| compound | space group | theory | result |
|---|---|---|---|
| ZnNiFeF6 | P42nm | r²SCAN+U | volume per atom 12 Å³/atom |
| SrRh3P3 | C2/m | r²SCAN | density of states at the Fermi level 0.37 per eV per atom |
| SnCoZr4 | No. 124 | r²SCAN | density 7.19 g/cm^3 |
| K2BaPb3O8 | R3m | HSE06 | theoretical electronic band gap 2.2 eV |
| MnNaBr5 | No. 2 | r²SCAN+U+rVV10 | magnetization 0.18 T |
| Sn2Ag2Sr | No. 12 | r²SCAN | ρ × λ (worst axis) 19.2 ×10⁻¹⁶ Ω m² |
| Cu2Y2Sr2O7 | No. 46 | r²SCAN+U | largest on-site spin moment (sphere-integrated) 0.60 Bohr magnetons; average spin splitting in the highest 1 eV of occupied states 0.004 eV; avg. spin splitting (CBM to CBM + 1 eV) 0.00 eV; energy of the lowest competing magnetic order relative to the lowest altermagnetic order 0.0 meV per magnetic atom |
| InCo2Sc2 | No. 71 | r²SCAN | plasma frequency 3.11 eV; r.m.s. Fermi speed 3.13 ×10⁵ m/s; ρ·λ 17.6 ×10⁻¹⁶ Ω m²; minimum plasma frequency 2.06 eV; maximum plasma frequency 3.94 eV; ρλ product along the best axis 12.0 ×10⁻¹⁶ Ω m² |
| RuLi2TeO6 | No. 34 | r²SCAN | effective DOS Nv (T = 300 K) 1.5e+20 cm^-3; energy offset ΔE to the next same-spin valence band 0.18 eV; separation of the valence-band edges of the two spin channels 0.55 eV |
| Ba2MgRh2 | Immm | r²SCAN | perceptual lightness L* 74; redness (a*) 5; CIE 1976 b* coordinate -2; CIE 1976 a,b chroma 5 |
| PdRh3Ge4 | No. 6 | r²SCAN | R(450 nm) 50 %; R(550 nm) 52 %; R(633 nm) 50 %; R(650 nm) 50 % |
| Al3ScLa2 | No. 166 | r²SCAN | Re(ε) at 633 nm -6.2; imaginary part of the dielectric function at 633 nm 22 |
| UY2Na3S6 | No. 12 | r²SCAN | energy offset ΔE to the next same-spin valence band 0.00 eV |
| Ni2Mn3W(PO4)6 | P1 | r²SCAN+U | elastic modulus c45 -3.9 GPa; elastic modulus c46 4.3 GPa; elastic modulus c56 6.0 GPa |
| Ga4Sc2La3 | No. 12 | r²SCAN | 5d-projected local density of states at the Fermi level per eV per lanthanum atom 0.80; 4f-projected local density of states at the Fermi level per eV per lanthanum atom 0.060; 3d-projected local density of states at the Fermi level per eV per scandium atom 0.79; 4s-projected local density of states at the Fermi level per eV per gallium atom 0.020; 4p-projected local density of states at the Fermi level per eV per gallium atom 0.39 |
| Sn4NaCs3 | No. 63 | r²SCAN | theoretical Eg^dir (with SOC) 1.22 eV |